Computed values

| Formula | System | Method | Remark | Result |
|---|---|---|---|---|
| reaction AlF2(NH2)(g) + e⁻ → AlF2⁺(g) + NH2(g) + 2e⁻ | - | B2GP-PLYP-D3(BJ)//ωB97X-D3(BJ) | not checked against measurements | thermochemical threshold energy at 0 K 13.23 eV |
| acetic acid adsorbed on hydroxylated monoclinic HfO2(-111), with 2.3 terminal OH and 2.3 bridging OH per nm² | molecular adsorption, coverage 0.76 nm⁻² | rev-vdW-DF2//r2SCAN+rVV10 | not checked against measurements; at best metastable, as a reacted form is lower in r2SCAN+rVV10 | adsorption energy (negative if bound) -1.46 eV |